{"formula": "Sn2Si5GeC2", "sg": "Cm", "xc": "r²SCAN", "average Si nearest-neighbor distance [Å]": 2.042, "average Ge nearest-neighbor distance [Å]": 2.386}
{"formula": "PtGeSb", "sg": "P21/c", "case": "(001) surface, 11.7 Å film", "xc": "HSE", "remark": "doubtful: it includes the strain energy of another functional's geometry", "surface energy γ [J m-2]": 0.97}
{"formula": "NbSc₂LiO₆", "sg": "R3, no. 146", "case": "V_Sc× (site 2 of 2), 40-atom cell, from the pure elements", "xc": "r²SCAN", "E_form [eV]": 14.11}
{"formula": "Sr2AuSb", "sg": "P4/mmm", "case": "neutral Sr vacancy, 32-atom cell", "xc": "HSE", "density of states within about 0.4 eV of the Fermi energy [states/eV per atom]": 0.278}
{"formula": "Pt₄Mo", "sg": "I4/mmm, no. 139", "xc": "optPBE-vdW", "remark": "doubtful: it includes the strain energy of another functional's geometry", "enthalpy of formation [eV per atom]": -0.19}
{"formula": "Zn₂KCsAs₂", "sg": "P-3m1, no. 164", "case": "Asᵢ×, 24-atom cell, from the pure elements", "xc": "PET-OMAD-S+D3(BJ) (machine-learned potential)", "E_form [eV]": 1.35}
{"formula": "TiNbGaC", "sg": "P-6m2", "case": "Hf substituting for Nb, 1 in 8", "xc": "BEEF-vdW", "density of states within about 0.4 eV of the Fermi energy [states/eV per atom]": 0.348}
{"formula": "TaHf₂TiSe₈", "sg": "P2/m, no. 10", "xc": "r2SCAN+D3(BJ)+SOC", "average volume per atom [Å³/atom]": 23.6}
{"formula": "NbTiHf₂Si₈", "sg": "Pm, no. 6", "case": "V_Si× (site 4 of 8), 24-atom cell, from the pure elements", "xc": "OFR2", "remark": "doubtful: it includes the strain energy of another functional's geometry", "E_form [eV]": 1.08}
{"formula": "RhTi₂C(11-20) surface", "sg": "R-3m, no. 166", "case": "4.4 Å film", "xc": "PBEsol+DMFT", "maximum PM-phase persistent d-shell moment [μ_B]": 0.243, "largest instantaneous d-shell magnetic moment [μ_B]": 1.569, "quasiparticle mass enhancement factor m*/mb": 1.270}
{"formula": "InNbHf", "sg": "I4mm, no. 107", "case": "V_In×, 27-atom cell", "xc": "r2SCAN+D3(BJ)", "density of states within about 0.4 eV of the Fermi energy [states/eV per atom]": 0.788}
{"formula": "silicon(IV) selenide", "sg": "P-4m2, no. 115", "case": "2D slab, 1 layer", "xc": "LDA+SOC", "electron affinity (EA) [eV]": 4.01}
{"formula": "VLiRb₂S₄(010) surface", "sg": "Fddd, no. 70", "case": "13.0 Å film", "xc": "GGA-PBEsol", "calculated direct gap Eg,dir [eV]": 1.177}
{"formula": "Mg4Pd6BiSb", "sg": "C2/m", "xc": "GAM", "density of states within about 0.4 eV of the Fermi energy [states/eV per atom]": 0.347, "energy of mixing ΔE_mix (reference states: Mg₂Pd₃Sb and Mg₂Pd₃Bi, both in space group P-3m1) [meV/atom]": -0.241}
{"formula": "GeSi3C", "sg": "R3m", "case": "Ga substituting for Si (site 3 of 6), 1 in 18", "xc": "vdW-DF3-opt2", "density of states within about 0.4 eV of the Fermi energy [states/eV per atom]": 0.125}
{"formula": "NbW3S7Te", "sg": "P3m1", "xc": "LDA", "density of states within about 0.4 eV of the Fermi energy [states/eV per atom]": 0.213}